Simulation summary

We ran r²SCAN+rVV10 on the (110) surface plane of SnLa2O5 (C2/c, #15) (remark: perhaps lowered by a distortion) and found that its surface energy is 0.9 J/m2.